Calculations on orthorhombic thallium(I) orthovanadate (Imm2) (uniaxial strain ε = +1.5% along [100]) with evGW@r²SCAN yield a computed Eg^dir of 4.495 eV.
With DFT (PBEsol), we obtain for trigonal Ba2CoO2Se2Zn (P3m1) (cell parameters taken from Sr2CoZnO2Se2) (remark: without LO-TO splitting) a highest optical phonon frequency at Γ of 647 1/cm.
Calculations on MgNi2Ga (P4/mmm) (on the lattice of MgPd2Ga) with hybrid DFT (HSE06) yield a net magnetization of 0.23 Bohr magnetons per atom.
Calculations on monoclinic Ag2Ba2S5Sc2Se (Cm) with DFT (r2SCAN) (remark: doubtful) yield a mean electronic dielectric constant ε∞ of 6.895 and a zero-frequency electronic refractive index (directional average) of 2.626.
With DFT (PBEsol), we obtain for orthorhombic AuMgRbS2 (Cmme) a frequency of the lowest Γ-point optical mode (negative values denote imaginary frequencies) of 16.56 1/cm.
Calculations on cubic PtRh3 (Pm-3m) with HSE12s yield a frequency of the lowest Γ-point optical mode (negative values denote imaginary frequencies) of 163.7 1/cm.
With DFT (PBEsol), we obtain for monoclinic ordered Cd0.25Zn0.75Te (Pm) a cell volume per atom of 29.4 Å^3/atom.
Calculations on monoclinic selenium(IV) fluoride (P21) with SCAN0 yield a computed bandgap of 6.76 eV.
Calculations on wolframite indium orthoniobate with DFT (LDA) yield a computed Eg^dir of 3.367 eV.
Calculations on In3AlSb2As2 (C2) (at 0.5 GPa) with hybrid DFT (HSE06) (remark: without LO-TO splitting) yield a highest optical phonon frequency at Γ of 339 1/cm.
Calculations on cubic HfPd6Sn (Fm-3m) with PET-OMAD-S (machine-learned potential) yield a cell volume per atom of 15.5 Å^3/atom.
Calculations on trigonal AuCoIn3 (P3m1) with MACE-MPA-0 (machine-learned potential) yield a ΔEf of -0.05 eV atom⁻¹.